First-principles data

With r²SCAN, we obtain for Sn2HgS3(100) surface (space group I4/mmm) (film 7.9 angstroms in thickness) a surface energy γ of 0.04 J m⁻².
Calculations on ZrCoSi(100) surface (space group Pnma) (film 12.8 angstroms in thickness) with r²SCAN yield an E_vac − EF of 4.78 eV.
Calculations on Fe5AgGe2 (space group Pn-3m) (far configuration) with GGA-PBEsol yield an electronic DOS in a window of about ±0.4 eV centered on the Fermi energy of 0.755 states/eV per atom, a spin polarization P close to the Fermi level of -30.36 %, a net magnetic moment of the simulation cell (spin only) of 21.07 μ_B and a highest spin magnetic moment among all atomic sites of 2.585 μ_B.
Calculations on a (10-10)-cut slab of Hf2Ni4ZnGa (≈10 Å thick, Ni → Co substitution at the outermost Ni sites) with HSE06 yield a net spin moment of 0.22 Bohr magnetons per atom.
Calculations on neutral antisite palladium on the calcium sublattice (Pd_Ca) in CaYRhPd (space group F-43m) (cell size N_atoms = 32) with r2SCAN+D3(BJ) yield an electronic DOS in a window of about ±0.4 eV centered on the Fermi energy of 0.438 states/eV per atom.
With WC, we obtain for KBa3Nb4O12 (space group P4/mmm) an electronic DOS in a window of about ±0.4 eV centered on the Fermi energy of 0.224 states/eV per atom.
With r²SCAN, we obtain for chlorine incorporated on the tellurium sublattice (Cl_Te) in Sc2AsTe (space group R-3m) (1-in-7 replacement) an electronic DOS in a window of about ±0.4 eV centered on the Fermi energy of 0.473 states/eV per atom.
With r²SCAN, we obtain for Co2PtPd(110) surface (space group P4/mmm) (film 3.7 angstroms in thickness) an E_vac − EF of 5.00 eV.
With LDA, we obtain for BiInO3(001) surface (space group Pnma) (film 5.6 angstroms in thickness) (remark: doubtful: it includes the strain energy of another functional's geometry) a surface energy γ of 0.93 J m⁻².
With r2SCAN+D3(BJ), we obtain for Y6Ge2SbSe3 (space group P-1) an electronic DOS in a window of about ±0.4 eV centered on the Fermi energy of 0.198 states/eV per atom.
With r²SCAN, we obtain for PtNiGe (space group P4/nmm) a lattice constant a of 3.644 Å, a unit cell dimension c of 6.140 Å, a ρ of 13.30 g/cm³, an avg. NN distance rNN of 2.391 Å and an average distance from Ni to its 12 nearest neighbors of 2.598 Å.
Calculations on NaCdSbS3(110) surface (space group C2/c) (film 8.5 angstroms in thickness) with GGA-PBEsol yield a surface energy γ of 0.36 J m⁻².